{"formula": "BaAlNbO5", "sg": "C2/c, No. 15", "xc": "GGA-PBEsol", "formation energy per atom [eV/atom]": -3.0}
{"formula": "Y7ScO12", "sg": "Pm, No. 6", "xc": "GGA-PBEsol", "formation energy per atom [eV/atom]": -3.5}
{"formula": "La4ZnCd2HgSi4", "sg": "C2, No. 5", "xc": "PET-MAD-S 1.6 (machine-learned potential)", "formation energy per atom [eV/atom]": -0.6}
{"formula": "Y2Ni2AlGa3", "sg": "Cm, No. 8", "xc": "r²SCAN", "formation energy per atom [eV/atom]": -0.7}
{"formula": "Sr2Li2CuAgO4", "sg": "C2, No. 5", "xc": "GGA-PBEsol", "formation energy per atom [eV/atom]": -1.7}
{"formula": "SrBeAsH", "sg": "P3m1, No. 156", "xc": "r²SCAN", "formation energy per atom [eV/atom]": -0.9}
{"formula": "Ti4GaC2As", "sg": "P-6m2, No. 187", "xc": "GAM", "remark": "doubtful: it includes the strain energy of another functional's geometry", "formation energy per atom [eV/atom]": -0.4}
{"formula": "Pb2TeS", "sg": "Pmmm", "xc": "GGA-PBEsol", "formation energy per atom [eV/atom]": -0.4}
{"formula": "Zr5Te4", "sg": "I4/m, No. 87", "xc": "HSE", "remark": "doubtful: it includes the strain energy of another functional's geometry", "formation energy per atom [eV/atom]": -1.0}
{"formula": "Hf4Pd2Ag3Au3", "sg": "I4mm", "xc": "MACE-MPA-0 (machine-learned potential)", "formation energy per atom [eV/atom]": -0.5}
{"formula": "Ba2ThCu2S5", "sg": "C2/m", "xc": "PET-MAD-S 1.6 (machine-learned potential)", "formation energy per atom [eV/atom]": -1.9}
{"formula": "Mg2HgZnSe4", "sg": "I-42m, No. 121", "xc": "HSE", "formation energy per atom [eV/atom]": -1.0}
{"formula": "AlB2-type TiB2", "sg": "P6/mmm", "xc": "MS0", "remark": "doubtful: it includes the strain energy of another functional's geometry", "formation energy per atom [eV/atom]": -1.0, "experiment": "formation enthalpy = -1.1188 eV/atom (AlB2 type, 298 K)"}
{"formula": "Y3Rh2Au3", "sg": "P-62m", "xc": "HSE", "remark": "doubtful: it includes the strain energy of another functional's geometry", "formation energy per atom [eV/atom]": -0.9}
{"formula": "MgZr2Ir3", "sg": "P4/mmm, No. 123", "xc": "PET-OMat-S (machine-learned potential)", "formation energy per atom [eV/atom]": -0.8}
{"formula": "TaPt", "sg": "P4/mmm", "xc": "r2SCAN+SOC", "formation energy per atom [eV/atom]": -0.7}
{"formula": "CoVO4", "sg": "C2/m", "xc": "HSE", "remark": "doubtful: it includes the strain energy of another functional's geometry", "formation energy per atom [eV/atom]": -1.9}
{"formula": "Mg4Zn4TeSSe6", "sg": "Cm", "xc": "WC", "remark": "doubtful: it includes the strain energy of another functional's geometry", "formation energy per atom [eV/atom]": -0.9}
{"formula": "Sr3ZnNb2O9", "sg": "P-3m1", "xc": "GGA-PBEsol", "formation energy per atom [eV/atom]": -2.8}
{"formula": "B8P2As2Bi3Sb", "sg": "Pm, No. 6", "xc": "mBEEF", "remark": "doubtful: it includes the strain energy of another functional's geometry", "formation energy per atom [eV/atom]": 0.4}
{"formula": "NbRh3", "sg": "Pm-3m, No. 221", "xc": "vdW-DF3-opt1", "remark": "doubtful: it includes the strain energy of another functional's geometry", "formation energy per atom [eV/atom]": -0.6}
{"formula": "La3Rh2In3", "sg": "C2/m, No. 12", "xc": "r²SCAN", "formation energy per atom [eV/atom]": -0.8}
{"formula": "Li2O", "sg": "P4_2/mnm, No. 136", "xc": "GGA-PBEsol", "formation energy per atom [eV/atom]": -1.8, "experiment": "Li2O (cubic, Fm-3m): formation enthalpy = -597.9 kJ/mol, or -2.066 eV/atom (298.15 K)"}
{"formula": "Y4HfRh5", "sg": "P4/mmm", "xc": "vdW-DF3-opt1", "remark": "doubtful: it includes the strain energy of another functional's geometry", "formation energy per atom [eV/atom]": -0.9}